Formula & System & Functional & Remark & Result \\
\hline
interstitial carbon near the interface between nitrided SiO2 and 4H-SiC(11-20) & position 0.9 Å into a-SiO2 from interface 2, 1 N nearest neighbours at charge +2, 1 H + 1 O + 2 Si nearest neighbours at charge -2 & DFT-HSE06 & one site in one model; one charge is only metastable; includes a wider rearrangement of the stack; the defect moves or rebonds away from this site; this method missed its lab check; includes rebonding & vertical -2 → -1 trap level referenced to the VBM of 4H-SiC 1.59 eV; relaxation energy after the vertical transition from charge -2 to -1 2.04 eV; mass-weighted displacement ΔQ between charge states -1 and -2 6.3 amu^½ Å \\
C vacancy near the Al2O3/4H-SiC(0001) interface & in 4H-SiC at a depth of 4.0 Å from its Si-face (0001) interface with Al2O3 (no. 1), 4 Si in the site's first shell & DFT-HSE06 & one site in one model; this method missed its lab check & vertical 0 → -1 trap level referenced to the VBM of 4H-SiC 3.34 eV; relaxation energy after the vertical transition from charge 0 to -1 0.55 eV; vertical -1 → 0 trap level referenced to the VBM of 4H-SiC 2.18 eV; relaxation energy after the vertical transition from charge -1 to 0 0.61 eV; mass-weighted displacement ΔQ between charge states 0 and -1 1.7 amu^½ Å \\